Calculated properties

| Compound | Symmetry | Functional | Lightness (L*) | Color coordinate a* | b* (CIELAB color) | Chroma (C*ab) |
|---|---|---|---|---|---|---|
| Hf4SiAs | P4/mcc, tetragonal | r2SCAN meta-GGA | 77 | -1 | 6 | 6 |
| Rh2CuAl8 | C2/m, monoclinic | r2SCAN meta-GGA | 79 | 1 | -1 | 1 |
| Sr3Zn2Al4 | P-6m2, hexagonal | r2SCAN meta-GGA | 77 | 6 | 9 | 10 |
| CaPtGa3 | I4mm, tetragonal | r2SCAN meta-GGA | 87 | -4 | 13 | 14 |
| ScNi5Si2 | Immm | r2SCAN meta-GGA | 80 | 2 | 8 | 9 |
| CaAu2In | Fm-3m, cubic | r2SCAN meta-GGA | 94 | 0.00 | 5 | 5 |
| Ni3Pd2Se8 | C2/m, monoclinic | r2SCAN meta-GGA | 80 | -2 | 1 | 2 |
| Zr2Rh2Zn | Immm, orthorhombic | r2SCAN meta-GGA | 74 | 3 | 0.00 | 3 |
| Nb2Pd9Cu | P4/mmm, tetragonal | r2SCAN meta-GGA | 84 | 2 | 1 | 2 |
| Ni4Pt5 | I4/mmm | r2SCAN meta-GGA | 87 | 1 | 4 | 4 |
| CuMn4S8 | F-43m, cubic | r2SCAN meta-GGA | 69 | 1 | 1 | 1 |
| Ca3Cu3Ge | C2/m, monoclinic | r2SCAN meta-GGA | 80 | -1 | 8 | 9 |